Calculated properties

* Zn-Zr co-doped wurtzite GaN with 16.7% Zn and 16.7% Zr on the cation sites, (0001) film, εxx = εyy = -2%, single SQS cell (Ga32Zn8Zr8N48), lowest unconstrained switching pathway found, 48 f.u. switched: PBEsol (remark: not checked against measurements) energy barrier for polarization reversal 97.0 meV per formula unit
* rhombohedral LaAlO3, H-Ca pair (H_i–Ca_La), charge-state-specific ground-state geometry: HSEsol (remark: rough, as the host's stress is far from linear; not checked against measurements) minimum principal component of the elastic dipole tensor for q = 0 (positive = expansive) -2.7 eV, middle principal value of the elastic dipole tensor Pij at q = 0 (positive = expands the crystal) 3.0 eV, maximum eigenvalue of the elastic dipole tensor Pij for q = 0 (positive = expansive) 3.7 eV
* gallium zinc oxide (amorphous, 1 Ga per 5 Zn), Zn atom (bonded to 5 O; to 4 O without the defect; 2.51 Å from the defect) at interstitial H (charge +1; as a hydroxyl; nearest metals Zn at 2.4 Å, Zn at 2.4 Å, Zn at 2.5 Å, Zn at 2.5 Å and Zn at 2.7 Å): LAK on r²SCAN geometries (remark: such values missed their lab check; a learned potential made the glass) zinc-67 quadrupolar coupling C_Q -20.4 MHz
* InGaZnO4 (amorphous, low density, 5.24 g/cm³), O atom (bonded to 1 In, 1 Ga and 1 Zn; 2.86 Å from the defect) at an O vacancy with one H 4.2 Å away (charge -1; as H on metal; the missing O was bonded to 2 In and 1 Zn; the metals nearest to the vacant site are In at 1.6 Å, In at 1.8 Å, Zn at 2.2 Å, Zn at 2.6 Å and In at 3.4 Å): LAK on r²SCAN geometries (remark: such values missed their lab check; a learned potential made the glass; metals trap two of the electrons, and in HSE06 such forms are almost never as stable as charge +1) electric quadrupole coupling constant C_Q of the O-17 nucleus 4.46 MHz